C2 Pt1 Rb2 (space group P-3m1, no. 164), (11-20) facet, 8.2 Å slab; DFT-r2SCAN; average nearest-neighbor distance: 2.089 Å; extent of the slab's atomic coordinates along the surface normal: 5.312 Å; minimum nearest-neighbour distance: 1.269 Å
HfO2 (space group Pca21), (100) surface, 7.8 Å film; DFT-PBEsol; average nearest-neighbor distance: 1.996 Å; extent of the slab's atomic coordinates along the surface normal: 6.936 Å; minimum nearest-neighbour distance: 1.919 Å
Ge1 Sn1 Te2 (space group Cm, no. 8), (010) facet, 10.7 Å slab; DFT-r2SCAN; average nearest-neighbor distance: 2.796 Å; extent of the slab's atomic coordinates along the surface normal: 8.584 Å; minimum nearest-neighbour distance: 2.602 Å
SnPtS4 (space group C2/m), sheet, 1 layer; rev-vdW-DF2; average nearest-neighbor distance: 2.434 Å; thickness excluding van der Waals radii: 2.831 Å; length of lattice vector a: 3.613 Å; lattice constant b: 6.245 Å
δ-WN (space group P-6m2, no. 187), (11-20) facet, 7.1 Å slab; DFT-PBEsol; average nearest-neighbor distance: 2.122 Å; extent of the slab's atomic coordinates along the surface normal: 5.545 Å; minimum nearest-neighbour distance: 2.081 Å
1T-TiSe2, 2D sheet, number of layers: 1; r²SCAN+D3(BJ); average nearest-neighbor distance: 2.550 Å; thickness excluding van der Waals radii: 3.054 Å; length of lattice vector a: 3.538 Å
Bi1 Sb1 Te3 (space group P21/m, no. 11), 2D sheet, 2L; PBE+D3(BJ); average nearest-neighbor distance: 3.030 Å; thickness excluding van der Waals radii: 17.58 Å; average interlayer spacing: 10.11 Å
PtSTe (space group P63mc), sheet, 3 layers; PBE+D3(BJ); average nearest-neighbor distance: 2.553 Å; thickness excluding van der Waals radii: 13.93 Å; average interlayer spacing: 5.449 Å
C1 Mo1 (space group P63/mmc, no. 194), (10-10) facet, 12.6 Å slab; DFT-PBE; average nearest-neighbor distance: 2.158 Å; extent of the slab's atomic coordinates along the surface normal: 11.21 Å; minimum nearest-neighbour distance: 2.086 Å
Cd1 F1 N1 Zn1 (space group P3m1, no. 156), (11-20) facet, 5.1 Å slab; DFT-PBEsol; average nearest-neighbor distance: 2.016 Å; extent of the slab's atomic coordinates along the surface normal: 3.610 Å; minimum nearest-neighbour distance: 1.880 Å
Al1 Ga5 N6 (space group P31m, no. 157), (10-10) facet, 9.6 Å slab; DFT-PBE; average nearest-neighbor distance: 1.901 Å; extent of the slab's atomic coordinates along the surface normal: 8.086 Å; minimum nearest-neighbour distance: 1.848 Å
B11 TiCu, (100) facet, 4.6 Å slab; DFT-PBEsol; average nearest-neighbor distance: 2.545 Å; extent of the slab's atomic coordinates along the surface normal: 2.932 Å; minimum nearest-neighbour distance: 2.505 Å